First-principles data

| compound | symmetry | case | method | remark | result | experiment |
|---|---|---|---|---|---|---|
| Cd₂STe | P-4m2 | +3.6% [100] uniaxial strain | WC | - | calculated smallest valence-to-conduction band gap at the same k-point 0.357 eV | - |
| MgHgZn2S4 | R3m | +1.2% biaxial strain in the (0001) plane | PET-MAD-S 1.6+D3(BJ) (machine-learned potential) | - | lowest ω_opt(Γ) (< 0 if imaginary) 27.86 cm⁻¹ | - |
| Hg₅Se₂Te₃ | I-4m2 | - | DFT (PBEsol) | doubtful: two programs disagree under PBEsol | κl,avg (300 K) 0.670 W/m·K; κL perpendicular to c at room temperature 0.714 W/m·K; isotropic average of the lattice thermal conductivity tensor at room temperature in the absence of isotopic disorder 0.671 W/m·K | HgTe0.6Se0.4 (alloy, zincblende, F-43m): thermal conductivity = 0.58 W/(m K) (polycrystal, 293 K, lattice part) |
| arsenopyrite-type FeAsTe | - | - | HSE06 hybrid DFT | - | mass density 8.117 g cm⁻³; mean distance to the closest neighbouring atom 2.392 Å; unit-cell edge length a 6.154 Å; lattice parameter b 6.109 Å; c-axis lattice parameter 6.179 Å; cell angle beta (conventional cell) 114.5 deg | density = 7.98 g/cm³ (arsenopyrite type, 298 K, X-ray density) |
| Pb₅S₂Se₃ | I4/mmm | - | PET-MAD-S 1.6 (machine-learned potential) | without LO-TO splitting | top zone-centre optical mode 194 cm⁻¹ | - |
| Zr2BTe | P63/mmc | - | PET-MAD-S 1.6 (machine-learned potential) | - | heat of formation -1.0 eV/atom | - |
| Mn₂SrSb₂ | P-3m1 | - | DFT (PBEsol) | not the ground state | cell volume per atom 25 Å^3/atom | - |
| Mo₄NbW | P-3m1 | - | PET-OMat-S (machine-learned potential) | - | bulk elastic modulus 245 GPa | - |